Calculated properties

formula & symmetry & method & result \\
\hline
AgInMgSe3 & Cm, monoclinic & r2SCAN+rVV10 shifted to the HSE06 gap & calculated onset above band gap 0.18 eV; onset of direct absorption at 10 per μm 2.85 eV; direct absorption at 589 nm 5.0 per μm; efficiency of an ideal solar cell 0.5 μm thick by direct absorption 26.6 % \\
B6Er2Ni3 & Cmmm, orthorhombic & DFT-r2SCAN & elastic constant (C11) 372 GPa; elastic constant (C12) 121 GPa; elastic constant (C13) 113 GPa; elastic constant (C22) 431 GPa; elastic constant (C23) 93.2 GPa; elastic constant (C33) 368 GPa \\
AlCaGe2 & P-3m1, trigonal & DFT-r2SCAN & reflectance (450 nm) 48 %; reflectance (550 nm) 46 %; reflectance (633 nm) 44 %; reflectance (650 nm) 44 % \\
In3Ti2Cl9 & Cmc21 & r2SCAN+U+rVV10 & largest spin moment within a sphere 0.79 μB; best other order less best altermagnet -0.2 meV per magnetic atom \\